Formula, Case, Method, Remark, Result
bare (101̄0) facet of hexagonal wurtzite ZnO, "F atom (bonded to Mo; F-Mo 1.83 Å; one of 2 alike) of intact adsorbed MoF6, areal coverage of 0.75 per square nanometer", r2SCAN ΔSCF on r2SCAN+rVV10 geometries, "its lab check passed, but had no case like this; at best metastable, as a reacted form is lower; a bond of the surface opens; less sure, as electrons probably drifted into a level that the hole pulls down", "F 1s binding energy (referenced to the vacuum level of the adsorbate-free surface, calibrated to one measured line) 690.11 eV"
aminated m-HfO₂(001) with 3.8 bridging NH₂/nm² and 3.8 bridging OH/nm², "F atom (in F2N; bonded to N; F-N 1.39 Å) of reacted NF3 (split into F2N (on N) and F (on Hf)), areal coverage of 0.95 per square nanometer", HSE06 ΔSCF on r2SCAN+rVV10 geometries, "its lab check passed, but had no case like this; the surface is metastable, as it has a lower form; other products may be lower; less sure, as electrons probably drifted into a level that the hole pulls down", "F 1s binding energy (referenced to the vacuum level of the adsorbate-free surface, calibrated to one measured line) 692.35 eV"
SiO2 on relaxed Si0.25Ge0.75(001), added F atom (bonded to 1 Ge at 1.75 Å; 1.0 Å into the amorphous SiO2 from the interface) at a Ge dangling bond (backed by two Ge and one Si) with added F (charge 0; 0.2 Å into the amorphous SiO2 from the interface) in a stack, PBEsol ΔSCF on HSE06 geometries, atoms' shifts narrowly missed their lab check; one small model of the interface; the alloy is an ordered stand-in, "F 1s core-level energy below the Si₀.₂₅Ge₀.₇₅ valence band maximum, with one-point calibration to experiment 684.37 eV"
clean β-Ga₂O₃(010) surface, "F atom (in F5W; bonded to W, and to Ga of the surface; F-W 2.06 Å, F-surface Ga 1.90 Å) of reacted WF6 (split into F5W (on Ga and O) and F (on Ga)), areal coverage of 0.73 per square nanometer", r2SCAN ΔSCF on r2SCAN+rVV10 geometries, "its lab check passed, but had no case like this; the surface is metastable, as it has a lower form; other products may be lower", "F 1s binding energy (referenced to the vacuum level of the adsorbate-free surface, calibrated to one measured line) 691.34 eV"
α-cristobalite SiO₂(101) surface with 4.9 single silanol groups per nm², "F atom (in HF, which has no bond to the surface; bonded to H; accepting 2 H bonds from O, donating an H bond to O) of reacted atomic F (turned into HF (with H from the slab, with no bond to the surface)), areal coverage of 0.61 per square nanometer", HSE06 ΔSCF on r2SCAN+rVV10 geometries, "its lab check passed, but had no case like this; other products may be lower; less sure, as electrons probably drifted into a level that the hole pulls down", "F 1s binding energy (referenced to the vacuum level of the adsorbate-free surface, calibrated to one measured line) 692.54 eV"
hydroxylated hexagonal La₂O₃(0001) surface at a coverage of 10.0 OH nm⁻², "F atom (bonded to 3 La of the surface) of reacted F2 (split into 2 × F (on La)), areal coverage of 0.83 per square nanometer", PBEsol ΔSCF on r2SCAN+rVV10 geometries, "its lab check passed, but had no case like this; one of several forms of this termination; the surface is metastable, as it has a lower form; other products may be lower; a little less sure, as it converged slowly", "F 1s binding energy (referenced to the vacuum level of the adsorbate-free surface, calibrated to one measured line) 687.49 eV"
a-Al₂O₃/a-SiO₂ stack, added F atom (bonded to 2 Al at 1.90 to 1.91 Å with an angle of 169°; 2.9 Å into the amorphous Al2O3 from the interface) at an O vacancy with added 2 F (charge 0; 1.8 Å into the amorphous Al2O3 from the interface) in a stack, PBEsol ΔSCF on HSE06 geometries, atoms' shifts narrowly missed their lab check; one small model of the interface; includes a wider rearrangement of the stack, F 1s core level to amorphous Al₂O₃ VBM energy separation (calibrated to one measured peak) 684.86 eV
"hydroxylated monoclinic ZrO2(-111), with 4.5 bridging OH per nm²", "F atom (bonded to C; accepting an H bond from O; one of 3 alike) of intact adsorbed hexafluorobutadiene, coverage 0.75 per nm²", r2SCAN ΔSCF on r2SCAN+rVV10 geometries, "its lab check passed, but had no case like this; less sure, as electrons probably drifted into a level that the hole pulls down", "F 1s binding energy (referenced to the vacuum level of the adsorbate-free surface, calibrated to one measured line) 691.47 eV"